Relaxed structures from a DFT study of the reaction C2H5* + H* → C2H6(g) (recombinative desorption) at two top atoms that face each other across a trough (Ga-C2H5 and Sb-H) on otherwise clean GaSb(110)

They can include metastable forms and reference structures, such as a clean host or a free molecule. Learned potentials proposed many of the starting structures, and made any amorphous part.

A slab (C2Ga30H18Sb30), relaxed in r2SCAN+rVV10 with the first 24 atoms held:
80
Lattice="12.9505 0 0 0 12.2098 0 0 0 27.5" pbc="T T F"
H 2.158 3.586 6
H 6.475 3.586 6
H 10.792 3.586 6
H 2.158 9.691 6
H 6.475 9.691 6
H 10.792 9.691 6
H 0 0.906 6.122
H 4.317 0.906 6.122
H 8.634 0.906 6.122
H 0 7.011 6.122
H 4.317 7.011 6.122
H 8.634 7.011 6.122
Ga 0 0 7.404
Ga 4.317 0 7.404
Ga 8.634 0 7.404
Sb 2.158 4.579 7.404
Sb 6.475 4.579 7.404
Sb 10.792 4.579 7.404
Ga 0 6.105 7.404
Ga 4.317 6.105 7.404
Ga 8.634 6.105 7.404
Sb 2.158 10.684 7.404
Sb 6.475 10.684 7.404
Sb 10.792 10.684 7.404
Ga 2.158 2.98 9.525
Ga 6.483 2.98 9.522
Ga 10.786 2.978 9.523
Ga 2.165 9.057 9.49
Ga 6.466 9.071 9.514
Ga 10.793 9.069 9.513
Sb 8.634 1.443 9.576
Sb 4.319 1.456 9.569
Sb 12.948 1.453 9.569
Sb 0.001 7.544 9.584
Sb 4.318 7.534 9.59
Sb 8.631 7.556 9.575
Sb 2.166 4.478 11.718
Sb 6.485 4.493 11.701
Sb 10.778 4.498 11.703
Ga 0.002 6.008 11.725
Ga 4.324 6.02 11.745
Ga 8.628 6.043 11.722
Sb 2.163 10.581 11.659
Sb 6.476 10.567 11.713
Sb 10.784 10.567 11.711
Ga 4.329 12.107 11.683
Ga 8.629 12.107 11.704
Ga 12.94 12.094 11.678
Sb 4.339 1.527 13.782
Sb 8.615 1.474 13.829
Sb 12.947 1.512 13.772
Ga 2.214 8.968 13.765
Ga 10.767 3.021 13.918
Sb 12.947 7.529 13.904
Sb 8.614 7.554 13.909
Ga 6.416 9.066 13.922
Ga 10.79 9.079 13.929
Ga 2.164 3.058 13.984
Ga 6.492 3.083 13.959
Sb 4.336 7.433 13.957
Ga 8.638 11.707 15.524
Ga 4.571 11.832 15.517
Ga 12.715 11.819 15.502
Ga 0.038 5.495 15.589
Ga 8.589 5.517 15.588
Sb 2.167 10.722 15.815
Ga 4.305 5.897 16.159
Sb 2.196 4.237 16.32
Sb 10.784 4.247 16.28
Sb 6.427 4.255 16.308
Sb 6.53 10.354 16.311
Sb 10.751 10.354 16.318
H 2.149 9.695 17.171
H 5.067 7.832 17.643
C 4.248 7.112 17.74
H 3.315 7.681 17.67
C 4.331 6.364 19.066
H 3.517 5.643 19.174
H 5.267 5.806 19.151
H 4.279 7.045 19.921
